HSE06 on r²SCAN geometries run on amorphous ternary oxide containing gallium and zinc in a mole ratio of 1 to 1, Zn atom (bonded to 4 O; 3.58 Å from the defect) at interstitial H (charge -1; as a hydroxyl; nearest metals Zn at 2.4 Å, Zn at 2.5 Å, Ga at 2.6 Å, Ga at 2.7 Å and Zn at 2.7 Å) (remark: such values missed their lab check; a learned potential made the glass; metals trap two of the electrons; includes a lasting rearrangement of the glass) finished: ⁶⁷Zn quadrupole coupling constant (C_Q) = 26.9 MHz
HSE06 on r²SCAN geometries run on amorphous ternary oxide containing gallium and zinc in a mole ratio of 1 to 2, Zn atom (bonded to 4 O; 3.82 Å from the defect) at an O vacancy (charge 0; the missing O was bonded to 3 Ga and 1 Zn; nearest metals Ga at 1.6 Å, Ga at 1.7 Å, Ga at 2.1 Å, Zn at 2.4 Å and Ga at 3.1 Å) (remark: such values missed their lab check; a learned potential made the glass; the sign means little, as η is near 1) finished: ⁶⁷Zn quadrupole coupling constant (C_Q) = -26.4 MHz
LAK on r²SCAN geometries run on amorphous ternary oxide containing indium and zinc in a mole ratio of 2 to 1, Zn atom (bonded to 4 O at 1.93 to 2.08 Å), sample 5, generated by quenching, no defect introduced (remark: such values missed their lab check; a learned potential made the glass) finished: ⁶⁷Zn quadrupole coupling constant (C_Q) = 20.7 MHz
r²SCAN with semicore states run on amorphous In-Ga-Zn-O (In:Ga:Zn = 2:1:2), Zn atom (bonded to 4 O at 1.89 to 2.02 Å), sample 5, generated by quenching, no defect introduced (remark: such values missed their lab check; a learned potential made the glass; the sign means little, as η is near 1) finished: ⁶⁷Zn quadrupole coupling constant (C_Q) = -17.1 MHz
HSE06 on r²SCAN geometries run on amorphous ternary oxide containing gallium and zinc in a mole ratio of 2 to 1, Zn atom (bonded to 4 O; 3.13 Å from the defect) at interstitial H (charge -1; as a hydroxyl; nearest metals Ga at 2.4 Å, Ga at 2.6 Å, Ga at 2.9 Å, Zn at 3.0 Å and Ga at 3.1 Å) (remark: such values missed their lab check; a learned potential made the glass; metals trap two of the electrons) finished: ⁶⁷Zn quadrupole coupling constant (C_Q) = 35.8 MHz
HSE06 on r²SCAN geometries run on amorphous ternary oxide containing indium and zinc in a mole ratio of 1 to 3, Zn atom (neighbours O at 1.94, 1.96 and 1.97 Å; H at 1.69 Å; nearest metal Zn at 2.66 Å; 1.69 Å from the defect) at an O vacancy holding two H (charge 0; as two H on metals; the missing O was bonded to 1 In and 3 Zn; nearest metals In at 2.0 Å, Zn at 2.1 Å, Zn at 2.1 Å, Zn at 2.3 Å and In at 3.3 Å) (remark: such values missed their lab check; a learned potential made the glass) finished: ⁶⁷Zn quadrupole coupling constant (C_Q) = -13.2 MHz, asymmetry parameter of the nuclear quadrupole interaction = 0.66
HSE06 on r²SCAN geometries run on amorphous ternary oxide containing indium and zinc in a mole ratio of 1 to 5, Zn atom (with a share of the trapped electrons; neighbours O at 2.00, 2.03 and 2.06 Å; nearest metal Zn at 2.53 Å; 1.88 Å from the defect) at an O vacancy holding one H (charge -1; as H on metal; the missing O was bonded to 4 Zn; nearest metals Zn at 1.7 Å, Zn at 1.8 Å, Zn at 1.9 Å, Zn at 2.1 Å and Zn at 3.2 Å) (remark: such values missed their lab check; a learned potential made the glass; it may ionize in a larger cell; metals trap two of the electrons, and in HSE06 such forms are almost never as stable as charge +1) finished: ⁶⁷Zn quadrupole coupling constant (C_Q) = -12.9 MHz, asymmetry parameter of the nuclear quadrupole interaction = 0.27
DFT-r2SCAN run on amorphous Ga-Zn oxide (Ga:Zn = 1:5), Zn atom (bonded to 4 O; 3.16 Å from the defect) at an O vacancy holding one H (charge -1; as H on metal; the missing O was bonded to 5 Zn; nearest metals Zn at 2.0 Å, Zn at 2.0 Å, Zn at 2.2 Å, Zn at 2.4 Å and Zn at 2.5 Å) (remark: such values missed their lab check; a learned potential made the glass; it may ionize in a larger cell; metals trap two of the electrons, and in HSE06 such forms are almost never as stable as charge +1) finished: ⁶⁷Zn quadrupole coupling constant (C_Q) = -11.9 MHz, asymmetry parameter of the nuclear quadrupole interaction = 0.65
HSE06 on r²SCAN geometries run on amorphous In-Ga-Zn-O (In:Ga:Zn = 1:3:6), Zn atom (bonded to 4 O; 3.19 Å from the defect) at an O vacancy holding two H (charge +2; as one H on metal and a hydroxyl; the missing O was bonded to 1 Ga and 3 Zn; nearest metals Ga at 1.6 Å, Zn at 2.1 Å, Zn at 2.1 Å, Zn at 2.6 Å and In at 3.4 Å) (remark: such values missed their lab check; a learned potential made the glass) finished: ⁶⁷Zn quadrupole coupling constant (C_Q) = 31.2 MHz
DFT-r2SCAN run on amorphous In-Ga-Zn-O (In:Ga:Zn = 3:1:1), Zn atom (bonded to 5 O; 2.32 Å from the defect) at an O vacancy holding one H (charge +1; as H on metal; the missing O was bonded to 2 In, 1 Ga and 1 Zn; nearest metals Ga at 1.8 Å, Zn at 2.3 Å, In at 2.6 Å, In at 2.9 Å and In at 3.1 Å) (remark: such values missed their lab check; a learned potential made the glass) finished: ⁶⁷Zn quadrupole coupling constant (C_Q) = 17.1 MHz, asymmetry parameter of the nuclear quadrupole interaction = 0.44
DFT-r2SCAN run on amorphous In-Ga-Zn oxide (In:Ga:Zn = 2:1:3), Zn atom (bonded to 4 O; 2.58 Å from the defect) at interstitial H (charge -1; as a hydroxyl; nearest metals Zn at 2.5 Å, Zn at 2.6 Å, Zn at 2.6 Å, Ga at 2.7 Å and In at 2.7 Å) (remark: such values missed their lab check; a learned potential made the glass; it may ionize in a larger cell; metals trap two of the electrons, and in HSE06 such forms are almost never as stable as charge +1) finished: ⁶⁷Zn quadrupole coupling constant (C_Q) = 26.3 MHz, asymmetry parameter of the nuclear quadrupole interaction = 0.50
LAK on r²SCAN geometries run on amorphous In-Ga-Zn-O (In:Ga:Zn = 5:1:6), Zn atom (bonded to 5 O; to 4 O without the defect; 3.78 Å from the defect) at interstitial H (charge -1; as a hydroxyl; nearest metals Zn at 2.3 Å, Zn at 2.6 Å, In at 2.7 Å, In at 2.9 Å and In at 2.9 Å) (remark: such values missed their lab check; a learned potential made the glass; it may ionize in a larger cell; metals trap two of the electrons, and in HSE06 such forms are almost never as stable as charge +1; includes a lasting rearrangement of the glass; the sign means little, as η is near 1) finished: ⁶⁷Zn quadrupole coupling constant (C_Q) = 18.9 MHz
LAK on r²SCAN geometries run on amorphous In-Ga-Zn-O (In:Ga:Zn = 1:4:1), Zn atom (bonded to 4 O; 2.45 Å from the defect) at interstitial H (charge -1; as H on metal; nearest metals Ga at 1.6 Å, Zn at 2.4 Å, Ga at 2.8 Å, Zn at 2.9 Å and Ga at 3.0 Å) (remark: such values missed their lab check; a learned potential made the glass; usually not the lowest form at this charge; the sign means little, as η is near 1) finished: ⁶⁷Zn quadrupole coupling constant (C_Q) = -28.0 MHz
LAK on r²SCAN geometries run on low-density a-InGaZnO4 (ρ = 5.24 g/cm³), Zn atom (bonded to 4 O; 3.41 Å from the defect) at interstitial H (charge +1; as a hydroxyl; nearest metals Zn at 2.5 Å, Zn at 2.6 Å, Ga at 3.3 Å, Zn at 3.4 Å and In at 3.4 Å) (remark: such values missed their lab check; a learned potential made the glass; includes a lasting rearrangement of the glass) finished: ⁶⁷Zn quadrupole coupling constant (C_Q) = 29.6 MHz
HSE06 on r²SCAN geometries run on amorphous ternary oxide containing indium and zinc in a mole ratio of 1 to 2, Zn atom (bonded to 4 O; 2.27 Å from the defect) at interstitial H (charge -1; as a hydroxyl; nearest metals Zn at 2.3 Å, Zn at 2.4 Å, In at 2.8 Å, Zn at 3.0 Å and In at 3.0 Å) (remark: such values missed their lab check; a learned potential made the glass; it may ionize in a larger cell; metals trap two of the electrons, and in HSE06 such forms are almost never as stable as charge +1) finished: ⁶⁷Zn quadrupole coupling constant (C_Q) = 12.9 MHz
LAK on r²SCAN geometries run on amorphous In-Ga-Zn-O (In:Ga:Zn = 5:1:3), Zn atom (bonded to 4 O; 3.80 Å from the defect) at interstitial H (charge +1; as a hydroxyl; nearest metals Zn at 2.4 Å, Ga at 2.4 Å, In at 2.4 Å, In at 2.5 Å and Zn at 2.6 Å) (remark: such values missed their lab check; a learned potential made the glass) finished: ⁶⁷Zn quadrupole coupling constant (C_Q) = -37.6 MHz